First-principles data

HISS run on NiNbAs (No. 62), (100) facet, 6.2 Å film finished: D(E) averaged from about 0.2 eV below to about 0.2 eV above EF = 0.360 states/eV per atom